Computed values

NiP on 3C-SiC(110) by r2SCAN → interface energy per unit area 1.93 J m⁻²
F-43m BN(110) on Fm-3m Rh(110) by r²SCAN+rVV10 (remark: an idealized interface; this method failed its lab check) → inverse interface capacitance (electronic and ionic response) -2.0 m²/F, static EOT adder with relaxed ions -0.7 angstrom
Ba2In2O5(100) [Ima2] covered by Co2AlSi2(01-11) [P-3m1] by r²SCAN+rVV10 with HSE06 band edges (remark: this method failed a lab check: a barrier's change between two metals on one substrate) → Schottky barrier to the conduction band 0.29 eV, Schottky barrier to the valence band 1.89 eV
K(110)/polar orthorhombic hafnia-type HfO2(110) stack by r²SCAN+rVV10 with HSE06 band edges → Schottky barrier to the conduction band 1.58 eV
a-Al2O3 with a crystalline CrW overlayer by r2SCAN (remark: a learned potential made the glass) → work function of the separated electrode 4.863 eV, W_sep (unrelaxed) 2.434 J m⁻²
crystalline NbVN2 on amorphous HfSiO4 with 4.5 O/nm² between them by r²SCAN with HSE06 band edges (remark: a learned potential made the glass; doubtful) → Schottky barrier to the valence band 3.145 eV
GaAs0.625Sb0.375/In0.75Ga0.25As on InP(001) by HSE06 + spin-orbit coupling → band offset CBM(In0.75Ga0.25As) − CBM(GaAs0.625Sb0.375) -0.473 eV, band offset VBM(GaAs0.625Sb0.375) − VBM(In0.75Ga0.25As) 0.285 eV, calculated energy gap of GaAs0.625Sb0.375 0.637 eV, calculated energy gap of In0.75Ga0.25As 0.448 eV
ScTaO4(110) [P2/c]/ScNiSb(110) [F-43m] stack by r²SCAN+rVV10 → work of separation W_sep 1.04 J m⁻², minimum atom–atom distance between film and substrate 2.05 angstrom, interface dipole potential step ΔV -0.98 eV